Computed values

Y12Co6Te (Im-3, no. 204) by r2SCAN => total magnetic moment per atom 0.10 μB/atom
Ba2NpO2(PO4)2 (C2/m, no. 12) by r2SCAN => total magnetic moment per atom 0.07 μB/atom
SrFePuO5 (C2/c, no. 15) by r²SCAN+U => total magnetic moment per atom 0.00 μB/atom
Hf2FeNiIr2Al2 (P-4m2, no. 115) by r2SCAN => total magnetic moment per atom 0.00 μB/atom
Y6PdSb2 (P-62m, no. 189) by r²SCAN+rVV10 => total magnetic moment per atom 0.49 μB/atom
Zr6Fe2N (P21/c, no. 14) by r2SCAN => total magnetic moment per atom 0.00 μB/atom
RaMnS2 (Cmcm, no. 63) by r²SCAN+rVV10 => total magnetic moment per atom 0.00 μB/atom
LiMnAlH6 (P21/c, no. 14) by r2SCAN => total magnetic moment per atom 0.00 μB/atom
Rb2MnSe2 (Ibam, no. 72) by r²SCAN+rVV10 => total magnetic moment per atom 0.00 μB/atom
Ra2InRuO6 (Fm-3m) by r2SCAN => total magnetic moment per atom 0.00 μB/atom
Hf3Co (Cmcm, no. 63) by r2SCAN => total magnetic moment per atom 0.00 μB/atom
ZnPuF6·3H2O (C2/c, no. 15) by r2SCAN => total magnetic moment per atom 0.24 μB/atom
ordered RuI2.5Cl0.5 (Amm2, no. 38) by r²SCAN+rVV10 => total magnetic moment per atom 0.00 μB/atom
VMnGa2 (P4/mmm, no. 123) by r2SCAN => total magnetic moment per atom 0.62 μB/atom
Y5Mn2C7 (Cmmm) by r2SCAN => total magnetic moment per atom 0.00 μB/atom
FeCuZn2 (P4/mmm, no. 123) by r2SCAN => total magnetic moment per atom 0.00 μB/atom
FeRhAs4 (P2/m, no. 10) by r2SCAN => total magnetic moment per atom 0.00 μB/atom
YScTe2 (Imm2) by r²SCAN+rVV10 => total magnetic moment per atom 0.44 μB/atom
Mn2Cu (P-1) by r2SCAN => total magnetic moment per atom 0.00 μB/atom
Ca3CuON2 (P4/mmm, no. 123) by r2SCAN => total magnetic moment per atom 0.00 μB/atom
RaMn2P2 (I4/mmm, no. 139) by r2SCAN => total magnetic moment per atom 0.00 μB/atom
EuPdSn (Pnma) by r2SCAN => total magnetic moment per atom 0.00 μB/atom
Sc3Zr3IrTe2 (P-62m, no. 189) by r2SCAN => total magnetic moment per atom 0.08 μB/atom
AmIF (P4/nmm) by r²SCAN+rVV10 => total magnetic moment per atom 0.00 μB/atom
Rh2TaSn (I4/mmm) by r2SCAN => total magnetic moment per atom 0.12 μB/atom
RbBiCoCl6 (C2, no. 5) by r²SCAN+U+rVV10 => total magnetic moment per atom 0.33 μB/atom
PaCo2Ir (P4/mmm, no. 123) by r2SCAN => total magnetic moment per atom 0.38 μB/atom
Y3Ni13B2 (P6/mmm, no. 191) by r2SCAN => total magnetic moment per atom 0.00 μB/atom; vs observed: Y3Ni13B2 (phase not stated): saturation moment per atom 0.0139 μB (5 K, in 5 T, weak ferromagnetism)
HfTiFeRu (P4mm, no. 99) by r2SCAN => total magnetic moment per atom 0.00 μB/atom
Ba2RuF8 (C2/m, no. 12) by r2SCAN => total magnetic moment per atom 0.00 μB/atom
Ti6ZnIn5 (Cmmm) by r2SCAN => total magnetic moment per atom 0.12 μB/atom
Am3TaO7 (Cmcm, no. 63) by r2SCAN => total magnetic moment per atom 1.64 μB/atom